| Compound | Space group | Case | Functional | Remark | Result |
|---|---|---|---|---|---|
| 3C-carborundum | F-43m, No. 216 | Rh at the C position | hybrid DFT (HSE06) | - | highest stable charge 1 e; lowest stable charge 0.00 e |
| H-transfer step from adsorbed CH2C(C)C(C)CHO to the Ru(0001) surface, CH2C(C)C(C)CHO* → CH2C(C)C(C)CO* + H* | - | - | optB88-vdW//rev-vdW-DF2 | not checked against measurements | reaction energy (each species adsorbed separately) 0.19 eV |
| OH⁻ attack on a Sc(OH)2(H2O)-OSc(OH)2(H2O) cluster representing Sc2O3 with Sc–O bond rupture in aqueous medium | - | 1 M etchant, +3 explicit H2O, hydrolytic cleavage | LC-ωPBE-D3(BJ)/SMD//B3LYP-D4 | this method missed its lab check; includes the metal's uptake of water; the metal may hold too few waters; forms with a further bridge, which can be much lower, were left out | Gibbs energy of the reactant complex relative to the separated reactants (25 °C) -76.3 kJ/mol; Gibbs energy of the transition state relative to the separated reactants (Sc-O breaks, 25 °C) -24.1 kJ/mol; Gibbs energy of the product complex relative to the separated reactants (25 °C) -37.2 kJ/mol |
| solid Ga(C7H11N2)(Me)2 (C7H11N2 has SMILES CN(C)Cc1ccc[n-]1) | - | molecular crystal, sp. gr. P21/c, Z(primitive) = 4, assumed isotypic with the Al analogue | r²SCAN+rVV10//rev-vdW-DF2 | the same calculation in rev-vdW-DF2 missed its lab check on differences between like compounds | static sublimation energy (no vibrations) 100.1 kJ/mol; sublimation enthalpy at 298 K (estimated as the static energy minus 2RT) 95.1 kJ/mol |
| Q³ α-cristobalite SiO2(101) surface (4.9 SiOH nm⁻²) | - | band of the skeletal bend at CH bonded to two C and Hf (the lower in wavenumber of 2 such; 2 modes per cell) at the reacting site after the step O-H* + Hf(MeCp)2Me(OMe) → O-Hf(MeCp)2(OMe)* + CH4, computational cell 1.6 nm² in area | DFT (PBEsol) | not checked against measurements; the product may have lower forms | infrared intensity (per cell, field normal to the surface) 0.0 km/mol |
| amorphous In-Ga-Zn-O (In:Ga:Zn = 3:1:2) | - | O atom (neighbours Ga at 2.02 Å (which has 6 O), In at 2.17 Å (6 O), In at 2.19 Å (6 O), In at 2.22 Å (6 O)), non-defective cell, melt-quench realization 3 | r²SCAN ΔSCF | not checked against measurements; a learned potential made the glass | core-level O 1s binding-energy shift (relative to its element's mean in the defect-free film) -0.40 eV |
| gas-phase reaction [ZnCl(OtBu)]2 → 2 ZnCl(OtBu) | - | - | PBE0-D3(BJ) | not checked against measurements | dissociation enthalpy at 298 K 193.1 kJ/mol; reaction entropy at 298 K and 1 bar 184 J/(mol K) |
| a-In2O3 | - | O atom (bonded to 3 In at 2.02 to 2.22 Å), non-defective cell, melt-quench realization 1 | r²SCAN with semicore states | such values missed their lab check; a learned potential made the glass; the sign means little, as η is near 1 | quadrupole coupling C_Q of ¹⁷O -4.66 MHz |
| amorphous In-Ga-Zn-O (In:Ga:Zn = 2:2:1) | - | O atom (bonded to 2 In and 1 Ga at 1.79 to 2.27 Å), non-defective cell, melt-quench realization 4 | HSE06 on r²SCAN geometries | such values missed their lab check; a learned potential made the glass; the sign means little, as η is near 1 | quadrupole coupling C_Q of ¹⁷O 4.63 MHz |
| Zn in place of one Co atom 0.9 Å below the Co/Si-terminated CoSi(100) surface | - | Zn relaxes off the site | BEEF-vdW on rescaled rev-vdW-DF2 geometries | the same calculation in rev-vdW-DF2 missed its lab check on pure metals | segregation energy (from the like site 4.3 Å deep, negative if this site is favored) -1.11 eV |
| MgAg2Cd | Fm-3m | - | hybrid DFT (HSE06) | not checked against measurements | Fermi surface area summed over both spins 32.8 Å⁻²; mean Fermi velocity 16.0 ×10⁵ m/s; density of states at the Fermi level 0.237 states/(eV atom) |
| fragmentation of gaseous Ga(NH2) into Ga⁻ and NH2 upon electron attachment | - | - | ωB97M-V//ωB97X-D3(BJ) | not checked against measurements; an atom's spin-orbit lowering may be too small | thermochemical threshold energy at 0 K 3.49 eV |
| monoclinic hafnium dioxide | - | Au at the Hf position, total spin moment of 1 μB in the -2 charge state and 0 μB in the -3 charge state | DFT (r2SCAN) | it has rearranged away from the named sites; the carrier changes its orbital on the way; one vibration describes it poorly; other motions may carry the capture; the host also self-traps holes; such barriers missed their lab check, and real ones can be far lower | Marcus capture barrier (hole capture at charge -3) 0.17 eV |
| cleavage of chlorine from surface-bound SiCl3CH3, with SiCl2CH3 and Cl both staying adsorbed, on NbSi2(10-12) terminated by silicon | - | - | harmonic transition-state theory on RPBE//rev-vdW-DF2 | the reactant is unbound in this method, so this means little | log10 of the forward rate constant in s⁻¹ (200 °C) 3.0; log10 of the forward rate constant in s⁻¹ (300 °C) 4.6; log10 of the forward rate constant in s⁻¹ (400 °C) 5.7 |
| Al5W | P6_322, No. 182 | Al self-interstitial | PBEsol + transition-state theory with r²SCAN vibrations | the same calculation in r2SCAN missed its lab check on diffusion in compounds | log10 of the defect's own diffusion coefficient in cm²/s at 300 °C (along c) -3.5 |
| gas-phase ion-pair formation e⁻ + Hf(NMe2)2(NEtMe) → Hf(NMe2)(NEtMe)⁺ (rearranged) + NMe2⁻ + e⁻ | - | - | r²SCAN-D4//ωB97X-D3(BJ) | not checked against measurements | thermochemical threshold energy at 0 K 8.72 eV |